Crystal, Space group, Case, Method, "E_ad (intact H₂, r2SCAN) [eV]"
Nd3Cu4Ge4, Immm, (011) surface, DFT (r2SCAN), -0.18
tetragonal ThRh₂Ge₂, "I4/mmm, tetragonal", (1 0 3) slab, DFT (r2SCAN), -0.16
Er3Cu4Ge4, Immm, (011) surface, DFT (r2SCAN), -0.25
hexagonal tantalum disilicide, -, (0001) slab, DFT (r2SCAN), -0.59
cubic Lu₃CSb, "Pm3̄m, cubic", (1 0 0) slab, DFT (r2SCAN), -0.24
BaMg4Si3, P4/mmm, (102) surface, DFT (r2SCAN), -0.07